Calculated properties

According to r2SCAN meta-GGA, Al1 B2 La1 O6 (space group R-3, rhombohedral) (at 300 K) has a lattice thermal conductivity of 5.5 W/(m K), an isotopically pure lattice thermal conductivity of 5.5 W/(m K), a lattice thermal conductivity in 100 nm grains of 4.2 W/(m K), a lattice thermal diffusivity of 2.3 mm²/s, an isochoric heat capacity of 2.43 MJ/(m³ K) and a heat capacity weighted anharmonic linewidth percent of frequency of 2.4. According to r2SCAN meta-GGA, Sc2 Si1 Te1 (space group R-3m, rhombohedral) has a plasma energy (a) of 2.4 eV and a plasma energy (c) of 2.2 eV. At the r2SCAN meta-GGA level, O4 Pt1 Ti1 (space group I41md, tetragonal) shows a mean on site force constant (Pt) of 647 N/m, a mean on site force constant (Ti) of 261 N/m and a mean on site force constant (O) of 250 N/m. At the r2SCAN meta-GGA level, O4 Sb1 Y1 (space group P-1, triclinic) shows a strongest infrared line of 364 cm-1, a strongest infrared line's intensity of 620 km/mol, a total infrared intensity of 4892 km/mol and a highest polar longitudinal frequency of 800 cm-1.